{"formula": "atomic N adsorbed on amorphous SiO2 with 4.1 Si-CH3 per nm²", "case": "coverage 0.69 per nm²", "xc": "RPBE-D3//r2SCAN+rVV10", "remark": "not checked against measurements; one small patch, and a learned potential made the glass; at best metastable, as a reacted form is lower in r2SCAN+rVV10; a bond of the surface opens", "adsorption energy E_ads (negative = exothermic) [eV]": -1.14, "adsorption energy E_ads, with ½ E(N2) as the adsorbate reference [eV]": 3.92}
{"formula": "RuCp2 adsorbed on Si(111), with one Cl on each top Si atom", "case": "coverage 0.87 per nm², intact", "xc": "HSE06-D3//r2SCAN+rVV10", "remark": "not checked against measurements; the gap nearly closes, so it's sensitive to the cell and method", "adsorption energy E_ads (negative = exothermic) [eV]": -0.50}
{"formula": "Al(dmap)(CH3)2 adsorbed on Al/Ni-terminated NiAl(110)", "case": "dmap: 1-dimethylamino-2-propoxide", "xc": "optB88-vdW//rev-vdW-DF2", "remark": "the same calculation in rev-vdW-DF2 missed its lab check", "E_ads (negative if bound) [eV]": -1.56, "formation energy E_f with respect to solid aluminum and gaseous CH4, H2O, NH3 and H2 [eV]": 2.34}
{"formula": "AlMe3 adsorbed on GaAs(110), with one OH on each top Ga and one H on each top As", "case": "coverage 0.74 per nm², intact", "xc": "RPBE-D3//r2SCAN+rVV10", "remark": "not checked against measurements; counts from the monomer, though the vapour can be largely dimers; the surface is metastable, as it has a lower form; at best metastable, as a reacted form is lower in r2SCAN+rVV10", "adsorption energy E_ads (negative = exothermic) [eV]": -1.34}
{"formula": "Sn(NMe2)4 adsorbed on bare Ru(0001)", "case": "coverage 0.99 per nm², intact", "xc": "r2SCAN+rVV10", "remark": "this method missed its lab check; partly dissociated, with a bond stretched by over 18%; at best metastable, as a reacted form is lower in r2SCAN+rVV10", "adsorption energy E_ads (negative = exothermic) [eV]": -4.41}
{"formula": "HCl adsorbed on chlorinated α-Al2O3(0001), with 5.1 terminal Cl and 5.1 bridging OH per nm²", "case": "coverage 0.73 per nm², intact", "xc": "HSE06-D3//r2SCAN+rVV10", "remark": "not checked against measurements", "adsorption energy E_ads (negative = exothermic) [eV]": -0.21}
{"formula": "SiCl4 adsorbed on hydroxylated wurtzite ZnO(10-10), with 3.0 terminal OH, 3.0 bridging OH and 3.0 H2O per nm²", "case": "coverage 0.75 per nm², intact", "xc": "RPA@PBEsol//r2SCAN+rVV10", "remark": "not checked against measurements; partly dissociated, with a bond stretched by over 18%; at best metastable, as a reacted form is lower in r2SCAN+rVV10; a bond of the surface opens", "adsorption energy E_ads (negative = exothermic) [eV]": -0.27}
{"formula": "O3(ads) on Rh(111) with an initial acetylacetonate coverage of 1.3 per nm²", "case": "1.57 nm² cell, acac: acetylacetonate", "xc": "RPBE//rev-vdW-DF2", "remark": "the same calculation in rev-vdW-DF2 missed its lab check on clean surfaces; an adsorbed state may be short-lived; only a state on top of the layer, and a chemisorbed one may have been missed; it may split as it lands", "E_ads (negative if bound) [eV]": -0.24}
{"formula": "adsorbed CH4 on bare Cu(111)", "case": "coverage 1.14 per nm², intact", "xc": "r2SCAN+rVV10", "remark": "this method missed its lab check", "adsorption energy E_ads (negative = exothermic) [eV]": -0.16}
{"formula": "SiH3(NiPr2)(ads) on bare monoclinic-phase HfO2(-111)", "case": "coverage 0.76 per nm², intact", "xc": "ωB97M-V//r2SCAN+rVV10", "remark": "not checked against measurements; at best metastable, as a reacted form is lower in r2SCAN+rVV10", "adsorption energy E_ads (negative = exothermic) [eV]": -1.48}
{"formula": "NH3 adsorbed on bare NiO(100)", "case": "coverage 0.73 per nm², intact", "xc": "RPBE-D3//r2SCAN+rVV10", "remark": "not checked against measurements; no Hubbard U", "adsorption energy E_ads (negative = exothermic) [eV]": -0.91}
{"formula": "XeF2 on the fluorinated β-Ga2O3(010) surface carrying 2.9 terminal and 8.7 bridging F atoms per nm²", "case": "coverage 0.73 per nm², intact", "xc": "HSE06-D3//r2SCAN+rVV10", "remark": "not checked against measurements; the surface is metastable, as it has a lower form", "adsorption energy E_ads (negative = exothermic) [eV]": -1.15}